Simulation summary

LDA gives Fe3PtNi4 (C2/m) (remark: doubtful: it includes the strain energy of another functional's geometry) a formation energy of -0.05 eV per atom. PET-OMat-S (machine-learned potential) gives Co2Sn3 (P6_3/mmc) a formation energy of -0.02 eV per atom.